Simulation summary

crystal & symmetry & theory & density of states within about 0.2 eV of the Fermi energy [states/eV per atom] & mean Fermi velocity ⟨v$_{F}$⟩ [10⁵ m/s] & degree of spin polarisation around E$_{F}$ [%] & largest atomic spin magnetic moment [μB] \\
\hline
ClCu$_{2}$N & P3m1, #156 & PBEsol & 0.932 & 2.211 & -24.00 & 0.196 \\